{"formula": "C adatom on bcc Mo(211), one per surface cell", "case": "146 Å² surface cell", "xc": "r2SCAN", "average interfacial Mo-C bond length (added atoms to substrate) [Å]": 2.11}